| compound | space group | system | method | index of refraction of the film at 238 nm | film extinction coefficient at 238 nm |
|---|---|---|---|---|---|
| RhCo3Cu4O8 | R-3m | gap: HSE06, wavelength: 238, period: 96, width: 29, height: 144 | r2SCAN+U with the gap of HSE06, with independent particles | 3.09 | 1.66 |